When the (11-20) facet of Y5N (space group #166) (5.2 Å thick film) is calculated with PBEsol, the density of states within about 0.2 eV of the Fermi level is 1.718 states/eV per atom. We ran HSE06 on the (11-20) facet of Ti2InS (space group #160) (10.0 Å thick film) and found that its density of states within about 0.2 eV of the Fermi level is 0.402 states/eV per atom. We ran HSEsol on the (001) facet of WRh3 (space group #59) (4.7 Å thick film) and found that its density of states within about 0.2 eV of the Fermi level is 0.905 states/eV per atom. We ran LDA on the (001) facet of Ag4SnSe5 (space group #87) (10.9 Å thick film) and found that its density of states within about 0.2 eV of the Fermi level is 0.432 states/eV per atom. When a (001) film of Au2Ag3Zn6 (about 10 Å thick (on the ordered crystal's own axes), with Cu for the outermost Au) is calculated with r2SCAN (remark: doubtful), the density of states within about 0.2 eV of the Fermi level is 0.313 states/eV per atom. When Ni2CuAl3 (space group #123) is calculated with HSE03, the density of states within about 0.2 eV of the Fermi level is 0.249 states/eV per atom. We ran r2SCAN on Ti2TaZn6 (space group #191) and found that its density of states within about 0.2 eV of the Fermi level is 0.645 states/eV per atom. We ran HISS on the (100) facet of LaRuGe (space group #129) (4.3 Å thick film) and found that its density of states within about 0.2 eV of the Fermi level is 0.928 states/eV per atom.